Cd2Hg2SeTe3 (space group Pmm2) was studied in MS2 (remark: doubtful: it includes the strain energy of another functional's geometry), where its formation energy equals -0.30 eV/atom.

SrAg2O2 (space group P-3m1) was studied in r²SCAN (remark: doubtful), where its formation energy equals -1.17 eV/atom.

NbSnSSe3 (space group P3m1) was studied in DFT-LDA (remark: doubtful: it includes the strain energy of another functional's geometry), where its formation energy equals -0.51 eV/atom.

Na2MnO2 (space group P-3m1) was studied in RPA@r2SCAN (remark: doubtful: it includes the strain energy of another functional's geometry), where its formation energy equals -1.55 eV/atom.